PET-OMAD-S (machine-learned potential) gives CdSbP (#5) a volume of 25.8 Å³/atom. PET-OMat-S (machine-learned potential) gives Ba2Au5Sb3 (#115) a volume of 28.2 Å³/atom.